First-principles data

| crystal | space group | case | method | remark | result |
|---|---|---|---|---|---|
| In cluster with 6 atoms on a free-standing MoS2 single layer containing V_S at one in 16 top S sites | - | minimum-energy configuration found, non-reacted with the surface | DFT-PBEsol | the same calculation in r2SCAN+rVV10 missed its lab check; each separated part has a vacancy of its own; a larger cell may hold a lower, longer shape; the flat form isn't level | −E_form per atom of the adsorbed cluster, relative to isolated adatoms (positive = stable) -0.25 eV; E_detach (one atom to an isolated adatom) -0.37 eV; reaction energy for dissociation into adsorbed fragments of 4 and 2 atoms -0.73 eV; reaction energy for dissociation into adsorbed fragments of 3 and 3 atoms -0.68 eV |
| amorphous Si3N4 with surface densities of 4.3 NH2 and 4.3 NH per nm² | - | HfCl4 adsorbed on a full inhibitor layer of acetylacetone (enol) (bound by Hacac + NH2* → C5H7O2* + NH3; 3.4 per nm²), less one molecule per cell,, surface cell area 1.16 nm² | transition-state theory on rev-vdW-DF2//r2SCAN+rVV10 | not checked against measurements; one patch of a glass that a learned potential made; the slab has a lower form; with estimated vibrations | activation energy of non-dissociative desorption at 250 °C (Arrhenius) 1.35 eV; 150 °C rate constant for desorption as the intact molecule, as log10(k/s⁻¹) 2.8; 250 °C rate constant for desorption as the intact molecule, as log10(k/s⁻¹) 5.8; 350 °C rate constant for desorption as the intact molecule, as log10(k/s⁻¹) 7.9 |
| gas-phase reaction Ge(NMe2)2(OH)2 → Ge(NMe2)2(OH) + OH | - | - | PBE0-D3(BJ) | not checked against measurements | BDE at 298 K 412.5 kJ/mol; ΔrS(298 K, 1 bar) 161 J/(mol K) |
| Ti5Si3 | P63/mcm | Co migration by the vacancy mechanism, on Ti's site, paired with a vacancy of Ti | PBEsol on r2SCAN geometries | - | μ(Co) at the transition state 0.0 Bohr magnetons |